Computed values

H_{i} in B3As2P (Cmc21, no. 36) was studied in the study of a defect (r2SCAN, against HSE06's band edges), where its defect's formation energy in mid-gap, under the growth that favours it equals 2.86 eV.

Ba3MgTiWO9 (P63mc, no. 186) was studied in HSE06, where its calculated band gap equals 4.34 eV.

Within r2SCAN, Ti2IrBe (Fm-3m, no. 225) is found to have a calculated band gap of 0.00 eV.

A (1 1 2) slab of Cs2GeCl4 (Pnma, no. 62) was studied in r2SCAN+rVV10, where its surface energy equals 0.26 J/m².

Within r2SCAN, NaB3As (P-3m1, no. 164) is found to have a mean surface energy of the equilibrium shape of 0.54 J/m², a share of the equilibrium shape on its main form of face of 73 %, a flatness of the equilibrium shape of 5.89, an elongation of the equilibrium shape of 1, a sphericity of the equilibrium shape of 0.56 and a formation energy of a 5 nm particle of -0.082 eV per atom.

Within r2SCAN+U+rVV10, a (0 2 1) slab of CuCr2O6(OH)2 (P21/c, no. 14) is found to have a surface energy of 0.30 J/m².

Within r2SCAN, U3Pt4 (R-3, no. 148) is found to have a largest atomic moment of 2.22 μB, a magnetisation of 0.61 T, a size of the spin polarisation at Fermi level of 48 % and a lead of parallel spins over the best other order of 12 meV per magnetic atom.

BiF5 (I4/m, no. 87) was studied in r2SCAN+rVV10, where its magnetic moment equals 0.00 μB per atom.

Within r2SCAN, LiAl7O2N6 (Pbam, no. 55) is found to have a formation energy of -1.96 eV per atom.

NiPd7In2Al2 (Pm, no. 6) was studied in r2SCAN+rVV10, where its volume equals 15.0 Å³ per atom.

Within r2SCAN, Pd2Cu (P63/mmc, no. 194) is found to have a formation energy of -0.05 eV per atom.

Within the study of doping limits (r2SCAN+rVV10, against HSE06's band edges), ordered Ge0.25Si0.75C (P-43m, no. 215) is found to have a p-type doping limit above the valence-band top of -0.45 eV, a n-type doping limit below the conduction-band bottom of -1.75 eV and a higher doping limit of -0.45 eV.

Within r2SCAN, a (1 0 0) slab of Sr3Ta5O15 (P4/mbm, no. 127) is found to have an adsorption energy of whole CH4 in r2SCAN of -0.17 eV.

A (0 1 0) slab of CsSr2Au3 (Cmcm, no. 63) was studied in r2SCAN, where its surface energy equals 0.06 J/m².

Within r2SCAN, Al3BC (P63mc, no. 186) is found to have a formation energy of -0.17 eV per atom.

Within r2SCAN, Ta4FeSi3 (I4/mcm) is found to have a formation energy of -0.54 eV per atom.